Simulation summary

According to DFT-r2SCAN, Co1 Mn2 O6 Ti1 (R3, rhombohedral) has a computed electronic band gap of 1.01 eV.

At the PET-OMat-S (machine-learned potential) level, TaCo6Ag5 (Cmmm) shows a wavenumber of the lowest-lying optical phonon at the Brillouin zone centre (negative if imaginary) of 38.98 cm⁻¹.